Ca2AuNi3Ge4 (space group P-4m2), Ge_Ni^{0} (4-fold site), 30-atom simulation cell; DFT-HSE06; near-Fermi-level density of states (DOS, window half-width ≈ 0.4 eV): 0.324 states/eV per atom
MgRh2PtB (space group P4/mmm), Rh_Mg^{0}, 30-atom simulation cell; DFT-PBEsol; near-Fermi-level density of states (DOS, window half-width ≈ 0.4 eV): 0.762 states/eV per atom